Simulation summary

We ran hybrid DFT (HSE06) on an O_Te center in rhombohedral Bi3SbTe6 (space group R-3m) (ordered alloy, 6c site with 3 Bi nearest neighbors at an average distance of 3.07 Å) and found that its minimum O–Bi interatomic distance in charge state 0 is 2.30 Å and its O dopant offset from the lattice site at q = 0 is 1.25 Å.